Computed values

At the r2SCAN level, the (100) surface of Cs2CuBrCl6 [I4/mmm] (7.5 Å film) shows a calculated smallest valence-to-conduction band gap at the same k-point of 1.016 eV. At the HSE06 level, trigonal CdS4Te2Zn5 [P3m1, no. 156] shows a calculated widest gap in the density of states around EF of 1.134 eV and a calculated energy gap between occupied and unoccupied states of 1.134 eV. According to r2SCAN, triclinic Cd2Hg5S6Se2Zn [P1, no. 1] (remark: doubtful: it includes the strain energy of another functional's geometry) has an E_form of -0.42 eV/atom. At the r2SCAN level, Lu substituting for Y in trigonal Au3Pt2Y3 [P31m, no. 157] (1 of 9 replaced) shows a substitution energy E_sub of 0.04 eV. At the WC level, the (100) facet of tetragonal CaGe2PtSi [I4mm, no. 107] (17.4 Å thick) shows a WF of 4.12 eV. According to PBEsol, Cd substituting for Ge in tetragonal GeSe2 [I-42d, no. 122] (1 of 16 replaced) has a calculated widest gap in the density of states around EF of 1.080 eV and a calculated energy gap between occupied and unoccupied states of 0.000 eV. Experimentally, undoped GeSe2 (amorphous, glass) has an optical gap of 2.24 eV (approximate). According to r2SCAN, a neutral Al vacancy (site 2 of 2) in Ga4Al2PAs5 [R3] (48-atom cell) has an average displacement of first-nearest-neighbor atoms away from the defect site of -0.175 Å and a greatest distance moved by any host atom of 0.190 Å. According to PBEsol+DMFT, Ga substituting for Au in cubic AuH3Ti3 [Pm-3n, no. 223] (1 of 4 replaced) has a maximum dynamically screened moment of a d shell in the paramagnetic state of 0.207 μ_B and a largest instantaneous d-shell moment m_inst of 1.644 μ_B. According to PBEsol, the (010) facet of monoclinic CeIrO6Sr2 [P21/c, no. 14] (5.8 Å thick) has a VBM depth below vacuum of 3.98 eV. According to PET-OMat-S+D3(BJ) (machine-learned potential), monoclinic Hf2Pt3S7Se3 [Cm, no. 8] has a volume per atom of 20.4 A^3/atom. At the HISS level, the (101) facet of tetragonal Ag5HfMg4 [P4/mmm, no. 123] (12.5 Å thick) shows a DOS within ~0.2 eV of EF of 0.366 states/eV per atom. According to r2SCAN+rVV10, a neutral C vacancy defect (site 3 of 3) in monoclinic C3GaNSi3 [Pm, no. 6] (relative to the pure elements, supercell of 32 atoms) (remark: doubtful: it includes the strain energy of another functional's geometry) has an energy of formation of 5.34 eV.